Simulation summary

With GGA-PBEsol, we obtain for trigonal AsNOTh₂ (space group P3m1, trigonal) (remark: doubtful) a mean clamped-ion dielectric constant of 10.05 and a directionally averaged long-wavelength refractive index of 3.171.